Computed values

DFT-LDA gives diindium monoxide (In2O) (space group Pn-3m) a density of 6.638 g/cm³, a mean distance to the nearest neighbour of 2.153 Å, a lattice constant a of 4.972 Å and a mean distance from the In site to its 2 nearest neighbours of 2.153 Å. Experiment gives In2O (phase not stated) a density of 6.99 g/cm³.